{"compound": "CuMg2AlSe4", "space_group": "I-42m", "method": "full matrix elements in PBEsol, on HSE06's bands", "electron mobility calculated with full electron–phonon matrix elements [cm2/V·s]": 530}
{"compound": "TlYS2", "space_group": "R-3m", "system": "carriers: both", "method": "full matrix elements in PBEsol, on HSE06's bands", "electron mobility calculated with full electron–phonon matrix elements [cm2/V·s]": 16, "hole mobility μ_h (full matrix elements) [cm2/V·s]": 88}
{"compound": "thallium terbium telluride TlTbTe2", "space_group": "R-3m", "method": "full matrix elements in PBEsol, on HSE06's bands", "electron mobility calculated with full electron–phonon matrix elements [cm2/V·s]": 41}
{"compound": "indium aluminum oxide InAl3O6", "space_group": "R3", "system": "carriers: electrons", "method": "full matrix elements in PBEsol, on HSE06's bands", "electron mobility calculated with full electron–phonon matrix elements [cm2/V·s]": 200}
{"compound": "calcium tin oxide CaSnO3", "space_group": "R-3", "system": "carriers: electrons", "method": "full matrix elements in PBEsol, on HSE06's bands", "electron mobility calculated with full electron–phonon matrix elements [cm2/V·s]": 150}
{"compound": "intermetallic LiNbIrGa", "space_group": "F-43m", "system": "carriers: electrons", "method": "full matrix elements in PBEsol, on HSE06's bands", "electron mobility calculated with full electron–phonon matrix elements [cm2/V·s]": 550}
{"compound": "herzenbergite (SnS)", "system": "carriers: electrons", "method": "full matrix elements in PBEsol, on HSE06's bands", "electron mobility calculated with full electron–phonon matrix elements [cm2/V·s]": 160}
{"compound": "GeSi7C8", "space_group": "Pmm2", "system": "carriers: both", "method": "full matrix elements in PBEsol, on HSE06's bands", "electron mobility calculated with full electron–phonon matrix elements [cm2/V·s]": 1900, "hole mobility μ_h (full matrix elements) [cm2/V·s]": 350}
{"compound": "CsSb3O8", "space_group": "P-3m1", "system": "carriers: electrons", "method": "full matrix elements in PBEsol, on HSE06's bands", "electron mobility calculated with full electron–phonon matrix elements [cm2/V·s]": 41}
{"compound": "lanthanum bismuth oxide LaBiO3", "space_group": "R-3", "system": "carriers: electrons", "method": "full matrix elements in PBEsol, on HSE06's bands", "electron mobility calculated with full electron–phonon matrix elements [cm2/V·s]": 23}
{"compound": "WMoSe2S2", "space_group": "P-6m2", "system": "carriers: electrons", "method": "full matrix elements in PBEsol, on HSE06's bands", "electron mobility calculated with full electron–phonon matrix elements [cm2/V·s]": 290}
{"compound": "Pr(SH)2Br", "space_group": "P2_1/m", "method": "full matrix elements in PBEsol, on HSE06's bands", "electron mobility calculated with full electron–phonon matrix elements [cm2/V·s]": 32}
{"compound": "BaSrB4C4", "space_group": "I422", "system": "carriers: electrons", "method": "full matrix elements in PBEsol, on HSE06's bands", "electron mobility calculated with full electron–phonon matrix elements [cm2/V·s]": 100}
{"compound": "MgSnN2", "space_group": "I-42d", "method": "full matrix elements in PBEsol, on HSE06's bands", "electron mobility calculated with full electron–phonon matrix elements [cm2/V·s]": 1300}
{"compound": "thallium holmium selenide TlHoSe2", "space_group": "R-3m", "method": "full matrix elements in PBEsol, on HSE06's bands", "electron mobility calculated with full electron–phonon matrix elements [cm2/V·s]": 20}
{"compound": "β-GaTe", "system": "carriers: electrons", "method": "full matrix elements in PBEsol, on HSE06's bands", "electron mobility calculated with full electron–phonon matrix elements [cm2/V·s]": 300}
{"compound": "Ag2AlBSe4", "space_group": "I-4", "method": "full matrix elements in PBEsol, on HSE06's bands", "electron mobility calculated with full electron–phonon matrix elements [cm2/V·s]": 640}